vdW-DF-C09 gives the (11-20) surface of VWAl (space group P3m1) (6.5 Å film) an E<sub>vac</sub> − E<sub>F</sub> of 4.50 eV.
r2SCAN meta-GGA predicts that Al<sub>8</sub>Rh<sub>2</sub>NiCoIr<sub>2</sub> (space group Imm2, No. 44) has a formation energy from the elements of -0.81 eV/atom.
HSE06 hybrid DFT gives the F<sub>O</sub> defect (site 3 of 7) in ordered Ge<sub>0.2</sub>Si<sub>0.8</sub>O<sub>2</sub> (space group Cm, No. 8) (1/20 substitution) a substitutional energy of 3.26 eV.
MACE-MPA-0 (machine-learned potential) gives the Ta<sub>Ca</sub> defect (12-fold site) in Ga<sub>9</sub>Zn<sub>2</sub>Ca<sub>3</sub> (space group C2/m, No. 12) (1/6 substitution) a substitutional energy of 3.03 eV.
r2SCAN meta-GGA predicts that the neutral O<sub>i</sub> defect in Al<sub>3</sub>PtTi<sub>2</sub> (space group Imma, No. 74) (24-atom simulation cell) has a greatest distance moved by any host atom of 0.111 Å.
HISS predicts that a thin film exposing the (11-20) face of ordered Ba<sub>0.8</sub>Ca<sub>0.2</sub>Te (parent-cubic {110} orientation, thickness of about 10 Å, with replacement of the outermost barium by lead) has an ionization energy of 5.65 eV.
r2SCAN meta-GGA gives a (100)-oriented surface of ordered Mg<sub>0.4</sub>Cd<sub>0.6</sub>Te (space group C2, No. 5) (15.3 Å thin film) an average nearest-neighbor distance ⟨d<sub>NN</sub>⟩ of 2.741 Å, a film thickness measured between the outermost atomic centers of 15.04 Å and a minimum distance between any two atoms of 2.609 Å.
r2SCAN meta-GGA gives a (11-20)-oriented surface of Sc<sub>4</sub>MgC<sub>2</sub>S (space group P-6m2, No. 187) (5.0 Å thin film) a computed E<sub>g</sub> of 0.00 eV.